{"compound": "ZrO2 with the monoclinic P21/c structure, Tm acceptors on 12.5% of the cation sublattice, O-site vacancies (3.12%) providing charge compensation", "system": "stress-free, one quasi-random Zr28Tm4O62 cell", "method": "hybrid DFT (HSE06)", "remark": "not checked against measurements", "shortest lattice parameter of the pseudocubic cell [Å]": 5.207, "intermediate pseudocubic lattice parameter [Å]": 5.207, "largest of the three pseudocubic cell lengths [Å]": 5.359}
{"compound": "P42/nmc tetragonal Hf0.5Zr0.5O2, Sr on 3.12% of cation sites, compensating O vacancies on 1.56% of O sites", "system": "clamped to the polar phase's (111) plane at +1% biaxial strain, in its own lowest orientation, one quasi-random Zr16Hf15SrO63 cell", "method": "DFT (r2SCAN)", "remark": "not checked against measurements; the tetragonal cell is distorted, and is tetragonal only on average", "shortest lattice parameter of the pseudocubic cell [Å]": 5.104, "intermediate pseudocubic lattice parameter [Å]": 5.106, "largest of the three pseudocubic cell lengths [Å]": 5.224}
{"compound": "antipolar Pbca-HfO2 with 3.12% of the host cations replaced by barium and 1.56% of the oxygen sites left vacant to compensate", "system": "clamped to the polar phase's (001) plane at +2% biaxial strain, in its own lowest orientation, one quasi-random Hf31BaO63 cell", "method": "DFT-LDA", "remark": "not checked against measurements", "shortest lattice parameter of the pseudocubic cell [Å]": 4.886, "intermediate pseudocubic lattice parameter [Å]": 5.078, "largest of the three pseudocubic cell lengths [Å]": 5.306}
{"compound": "m-ZrO2 (space group P21/c) with substitutional Y at 6.25% and Ga at 6.25% of cation sites plus charge-compensating vacancies at 3.12% of O sites", "system": "stress-free, one quasi-random Zr28Y2Ga2O62 cell", "method": "DFT (r2SCAN)", "remark": "not checked against measurements", "shortest lattice parameter of the pseudocubic cell [Å]": 5.183, "intermediate pseudocubic lattice parameter [Å]": 5.215, "largest of the three pseudocubic cell lengths [Å]": 5.321}
{"compound": "m-phase HfO2 (P21/c) with a titanium content of 6.25% of all cations", "system": "clamped to the polar phase's (111) plane at -2% biaxial strain, in its own lowest orientation, one quasi-random Hf30Ti2O64 cell", "method": "DFT (r2SCAN)", "remark": "not checked against measurements; the monoclinic phase is strongly distorted", "shortest lattice parameter of the pseudocubic cell [Å]": 5.018, "intermediate pseudocubic lattice parameter [Å]": 5.136, "largest of the three pseudocubic cell lengths [Å]": 5.352}
{"compound": "P42/nmc tetragonal HfO2, Nd on 6.25% of cation sites, compensating O vacancies on 1.56% of O sites", "system": "clamped to the polar phase's (001) plane at -2% biaxial strain, in its own lowest orientation, one quasi-random Hf30Nd2O63 cell", "method": "r2SCAN+rVV10", "remark": "not checked against measurements; the tetragonal cell is distorted, and is tetragonal only on average", "shortest lattice parameter of the pseudocubic cell [Å]": 4.940, "intermediate pseudocubic lattice parameter [Å]": 5.153, "largest of the three pseudocubic cell lengths [Å]": 5.155}
{"compound": "non-polar orthorhombic (Pbcn) HfO2 with Sn on 12.5% of the cation sites", "system": "stress-free, one quasi-random Hf28Sn4O64 cell", "method": "DFT-LDA", "remark": "not checked against measurements", "shortest lattice parameter of the pseudocubic cell [Å]": 4.874, "intermediate pseudocubic lattice parameter [Å]": 5.146, "largest of the three pseudocubic cell lengths [Å]": 5.641}
{"compound": "antipolar orthorhombic (Pbca) ZrO2 with Be on 3.12% of the cation sites and compensating vacancies on 1.56% of the O sites", "system": "stress-free, one quasi-random Zr31BeO63 cell", "method": "DFT-LDA", "remark": "not checked against measurements", "shortest lattice parameter of the pseudocubic cell [Å]": 4.973, "intermediate pseudocubic lattice parameter [Å]": 5.039, "largest of the three pseudocubic cell lengths [Å]": 5.217}